First-principles data

Q: What does hybrid DFT (HSE06) give for substitutional platinum on the nickel site in Ni2MnSc2 [C2/m] (sublattice concentration 1/12) (remark: doubtful: it includes the strain energy of another functional's geometry)?
A: The ΔE_sub is -1.90 eV.

Q: What does DFT (LDA) give for substitutional tellurium on the antimony site (site 3 of 7) in Al3Ga2In2Sb7 [P1] (sublattice concentration 1/14) (remark: doubtful: it includes the strain energy of another functional's geometry)?
A: The ΔE_sub is 0.23 eV.

Task: estimate the DFT (r2SCAN) result for Mo substituting for Ga in Ga2Te5 [I4/m] (1 in 8).
Answer: ΔE_sub 2.61 eV

Q: What does DFT-PBEsol give for substitutional scandium on the magnesium site in MoMgF5 [C2/c] (sublattice concentration 1/4) (remark: not the ground state)?
A: The ΔE_sub is -0.56 eV.

Task: estimate the hybrid DFT (HSE06) result for substitutional molybdenum on the titanium site in hexagonal TiZnO3 (sublattice concentration 1/8) (remark: doubtful: it includes the strain energy of another functional's geometry).
Answer: ΔE_sub 4.75 eV

Q: What does hybrid DFT (HSE06) give for substitutional sodium on the lead site (site 4 of 4) in Sn3Pb4Se2Te5 [Cm] (sublattice concentration 1/12) (remark: doubtful: it includes the strain energy of another functional's geometry)?
A: The ΔE_sub is -0.68 eV.

Task: estimate the r2SCAN+D3(BJ) result for substitutional antimony on the arsenic site in ZrBaAs2O8 [P-3] (sublattice concentration 1/6).
Answer: ΔE_sub 1.20 eV

Task: estimate the DFT (LDA) result for substitutional boron on the gallium site in Al3Ga2InP6 [P1] (sublattice concentration 1/6) (remark: doubtful: it includes the strain energy of another functional's geometry).
Answer: ΔE_sub 1.02 eV

Task: estimate the optB88-vdW result for substitutional fluorine on the carbon site (2-fold site) in Mg2C3 [P21/c] (sublattice concentration 1/18) (remark: doubtful: it includes the strain energy of another functional's geometry).
Answer: ΔE_sub 2.99 eV

Q: What does hybrid DFT (HSE06) give for substitutional indium on the aluminum site in Al2RhZr [P4/mmm] (sublattice concentration 1/16)?
A: The ΔE_sub is 1.08 eV.

Q: What does DFT (r2SCAN) give for Zr substituting for Pt in Sn3PtS3Se5 [P3m1] (1 in 4) (remark: doubtful: it includes the strain energy of another functional's geometry)?
A: The ΔE_sub is -2.99 eV.

Q: What does MS2 give for substitutional bromine on the oxygen site in rutile RuO2 (sublattice concentration 1/16) (remark: doubtful: it includes the strain energy of another functional's geometry)?
A: The ΔE_sub is 4.19 eV.

Q: What does vdW-DF2 give for substitutional yttrium on the tin site in NaCl-type SnSe (sublattice concentration 1/16) (remark: doubtful)?
A: The ΔE_sub is -2.96 eV.

Task: estimate the MS0 result for substitutional silicon on the gallium site (next to 6 Mg and 3 Sc) in GaScMg [P31m] (sublattice concentration 1/9) (remark: doubtful: it includes the strain energy of another functional's geometry).
Answer: ΔE_sub 0.36 eV

Task: estimate the optB88-vdW result for substitutional tantalum on the hafnium site (site 2 of 2) in VZrHf2N4 [R3m] (sublattice concentration 1/8) (remark: doubtful: it includes the strain energy of another functional's geometry).
Answer: ΔE_sub 1.33 eV

Task: estimate the hybrid DFT (HSE06) result for B substituting for N (site 1 of 5) in Ti2Nb4CN5 [P1] (1 in 15) (remark: doubtful: it includes the strain energy of another functional's geometry).
Answer: ΔE_sub 1.27 eV